Calculated properties

crystal & space group & system & functional & remark & result \\
\hline
LiSnAs & R-3m & neutral Sn vacancy, 24-atom cell & r²SCANh & doubtful: the step to a band edge, which was taken from another method's bands, may not hold here & theoretical energy gap between occupied and unoccupied states 0.000 eV \\
SnGe$_5$ & P3m1, No. 156 & neutral point defect $\mathrm{Vac_{Ge}}$ (site 7 of 10), 48 atoms per supercell & PBEsol & - & theoretical energy gap between occupied and unoccupied states 0.000 eV \\
Cd$_5$Hg$_3$Te$_8$ & Cm, No. 8 & point defect $\mathrm{Ga_{Hg}}$ (site 3 of 3), 1 in every 9 substituted & HSE06 & - & theoretical energy gap between occupied and unoccupied states 0.000 eV \\
In$_3$PAsSb & Pmm2, No. 25 & neutral point defect $\mathrm{Sb_{As}}$ (site 1 of 2), 24 atoms per supercell & PBEsol & - & theoretical energy gap between occupied and unoccupied states 0.000 eV \\
InPbClI$_2$ & - & point defect $\mathrm{Te_{I}}$ in a sheet, dopant: Te, 25% & sX-LDA & - & theoretical energy gap between occupied and unoccupied states 0.000 eV \\
In$_2$Ga$_3$AsSb$_4$ & Imm2, No. 44 & neutral point defect $\mathrm{In_{Sb}}$ (site 3 of 4), 30 atoms per supercell & r²SCAN+D3(BJ) & - & theoretical energy gap between occupied and unoccupied states 0.000 eV \\
Mg$_8$SiSn$_3$ & Pm-3m, No. 221 & point defect $\mathrm{In_{Sn}}$, 1 in every 6 substituted & LDA & - & theoretical energy gap between occupied and unoccupied states 0.000 eV; theoretical largest E$_g$ near the Fermi energy 0.203 eV \\
chalcopyrite AgAlTe$_2$ & - & point defect $\mathrm{Fe_{Al}}$, 1 in every 8 substituted & HSE06 & - & theoretical energy gap between occupied and unoccupied states 1.113 eV; total magnetization of the cell 5 μB; maximum local spin moment 3.844 μB \\
Cs$_6$Fe$_2$O$_5$ & Cm, No. 8 & point defect $\mathrm{Al_{Fe}}$ (site 1 of 2), 1 in every 4 substituted & SCAN0 & - & theoretical energy gap between occupied and unoccupied states 2.120 eV; total magnetization of the cell 3 μB; maximum local spin moment 3.608 μB \\
CuHg$_2$GaSe$_4$ & I-42m, No. 121 & neutral point defect $\mathrm{Vac_{Cu}}$, 32 atoms per supercell & LDA & - & theoretical energy gap between occupied and unoccupied states 0.000 eV \\
In$_6$GaNAs$_6$ & P1, No. 1 & neutral point defect $\mathrm{Vac_{As}}$ (site 5 of 6), 42 atoms per supercell & HSE06 & - & theoretical energy gap between occupied and unoccupied states 0.000 eV \\
PdSO$_4$ & C2/c, No. 15 & point defect $\mathrm{H_{O}}$ (site 2 of 2), 1 in every 32 substituted & HSE06 & - & theoretical energy gap between occupied and unoccupied states 2.194 eV; total magnetization of the cell 1 μB; maximum local spin moment 0.476 μB \\
YIrZn4 & F-43m & neutral Ir vacancy, 24-atom cell & TM & - & theoretical energy gap between occupied and unoccupied states 0.000 eV \\
Mg$_3$BN$_3$ & P4/mmm, No. 123 & neutral point defect $\mathrm{B_{i}}$, 56 atoms per supercell & PBEsol0 & - & theoretical energy gap between occupied and unoccupied states 1.625 eV; total magnetization of the cell 1 μB; maximum local spin moment 0.065 μB \\
Na2Tl6TeBr7 & Cm & middle pair & HSE06 & - & theoretical energy gap between occupied and unoccupied states 1.411 eV \\
Y$_3$VO$_7$ & C222$_1$, No. 20 & neutral point defect $\mathrm{Va_{O}}$ (site 1 of 5), 44 atoms per supercell & WC & - & theoretical energy gap between occupied and unoccupied states 0.000 eV \\